crystal, symmetry, system, functional, remark, result, measured
indium antimonide InSb, F-43m, on the lattice of GaSb, r2SCAN meta-GGA, -, shear modulus (Hill average) 19.15 GPa; Young's modulus (Hill average) 54.11 GPa; elastic constant C11 118.2 GPa; elastic constant C12 95.44 GPa; elastic constant C44 27.16 GPa, "unstrained InSb (zincblende, F-43m): shear modulus 24.2 GPa (isotropic polycrystal average), Young's modulus 61.9 GPa (isotropic polycrystal average)"
C2MoSi, P-4m2, -, MACE-MPA-0 (machine-learned potential), -, shear modulus (Hill average) 68.88 GPa; Young's modulus (Hill average) 179.8 GPa; elastic constant C11 282.9 GPa; elastic constant C12 45.44 GPa; elastic constant C13 111.5 GPa; elastic constant C33 290.8 GPa, -
C2SiTi, P3m1, -, PET-OMat-S (machine-learned potential), -, shear modulus (Hill average) 64.47 GPa; Young's modulus (Hill average) 172.2 GPa; elastic constant C11 320.1 GPa; elastic constant C12 105.8 GPa; elastic constant C13 88.73 GPa; elastic constant C33 361.7 GPa, -
Fe-Co-Mn-Ni compound FeCoMnNi, Pmmm, -, PET-OMat-S (machine-learned potential), -, shear modulus (Hill average) 80.58 GPa; Young's modulus (Hill average) 195.6 GPa, FeCoMnNi (Fm-3m): shear modulus 77 GPa (polycrystal)
iridium cobalt palladium silicide Ir2CoPdSi8, R-3m, -, MACE-MPA-0 (machine-learned potential), -, shear modulus (Hill average) 31.30 GPa; Young's modulus (Hill average) 88.37 GPa; elastic constant C11 193.5 GPa; elastic constant C12 137.1 GPa; elastic constant C13 153.1 GPa; elastic constant C33 247.8 GPa, -
CSi7, P-43m, -, DFT (PBE), -, shear modulus (Hill average) 72.24 GPa; Young's modulus (Hill average) 176.1 GPa; elastic constant C11 178.1 GPa; elastic constant C12 67.36 GPa; elastic constant C44 86.30 GPa, -
copper zinc oxide CuZn3O4, Imm2, -, SevenNet-0 (machine-learned potential), doubtful: it relaxed to a cell whose proportions differ from the given one's by over 8%, shear modulus (Hill average) 32.08 GPa; Young's modulus (Hill average) 87.89 GPa; Poisson's ratio (Hill average) 0.370; longitudinal speed of sound in a polycrystal 5.205 km/s; transverse speed of sound in a polycrystal 2.365 km/s; elastic Debye temperature 349.5 K, -
yttrium gallium oxide YGaO3, P63cm, on the lattice of ScGaO3, SevenNet-l3i5 (machine-learned potential), -, shear modulus (Hill average) 66.55 GPa; Young's modulus (Hill average) 183.1 GPa; elastic constant C11 289.1 GPa; elastic constant C12 203.6 GPa; elastic constant C13 208.7 GPa; elastic constant C33 435.2 GPa, -
CaY2CrO6, R-3, -, MACE-MPA-0 (machine-learned potential), -, shear modulus (Hill average) 36.61 GPa; Young's modulus (Hill average) 98.58 GPa; elastic constant C11 230.3 GPa; elastic constant C12 103.8 GPa; elastic constant C13 37.72 GPa; elastic constant C33 172.3 GPa, -
Al3BGa2P6, P3m1, -, PET-OMAD-S (machine-learned potential), -, shear modulus (Hill average) 44.33 GPa; Young's modulus (Hill average) 113.6 GPa; elastic constant C11 142.7 GPa; elastic constant C12 60.62 GPa; elastic constant C13 45.58 GPa; elastic constant C33 194.7 GPa, -
Ti-Mn-Fe compound Ti2MnFe, P4/mmm, -, MACE-MPA-0 (machine-learned potential), -, shear modulus (Hill average) 83.45 GPa; Young's modulus (Hill average) 216.4 GPa; elastic constant C11 333.9 GPa; elastic constant C12 96.09 GPa; elastic constant C13 97.52 GPa; elastic constant C33 348.4 GPa, -
ordered Sn1.5Ge1.5N4, R-3m, -, PET-OMAD-S (machine-learned potential), -, shear modulus (Hill average) 132.4 GPa; Young's modulus (Hill average) 324.7 GPa; elastic constant C11 391.4 GPa; elastic constant C12 119.5 GPa; elastic constant C13 81.87 GPa; elastic constant C33 432.5 GPa, -
gray tin (Sn), -, -, PET-OMat-S (machine-learned potential), -, shear modulus (Hill average) 17.57 GPa; Young's modulus (Hill average) 44.94 GPa; elastic constant C11 48.70 GPa; elastic constant C12 26.46 GPa; elastic constant C44 23.88 GPa; Poisson's ratio (Hill average) 0.279, "C11 69 GPa (semiconducting form), C12 29 GPa (diamond), C44 36.2 GPa (semiconducting form); Sn (I41/amd): Poisson's ratio 0.33 (293 K, annealed); Sn (tetragonal, I41/amd): shear modulus 18.4 GPa, Young's modulus 49.9 GPa"
indium aluminum nitride In2AlN3, Immm, -, DFT-LDA, -, shear modulus (Hill average) 124.8 GPa; Young's modulus (Hill average) 311.9 GPa, -
Mg-Zn compound MgZn13, Fm-3c, -, SevenNet-l3i5 (machine-learned potential), -, shear modulus (Hill average) 11.87 GPa; Young's modulus (Hill average) 33.66 GPa; elastic constant C11 92.87 GPa; elastic constant C12 55.28 GPa; elastic constant C44 8.66 GPa; Poisson's ratio (Hill average) 0.417, -
platinum nickel germanide PtNi3Ge4, Pm, -, PET-OMat-S (machine-learned potential), -, shear modulus (Hill average) 47.17 GPa; Young's modulus (Hill average) 126.4 GPa, -